Computed values

With optPBE-vdW, we obtain for Nb2Ni in Fmmm (Fmm2 order) a DOS within ~0.4 eV of EF of 0.901 states/eV per atom and a ΔE vs. Fmmm order of 0.000 meV atom⁻¹. Calculations on Pb5Ge4Si7 in Pm with PBEsol yield a DOS within ~0.4 eV of EF of 0.233 states/eV per atom.